The (112̄0) face of Ca₂H₃Br (space group P3̄m1, No. 164) (thickness t = 11.6 Å) was studied in HISS, where its ionization potential equals 4.13 eV. The (110) face of chalcopyrite silver thiogallate (thickness t = 8.0 Å) was studied in r²SCAN, where its ionization potential equals 6.16 eV.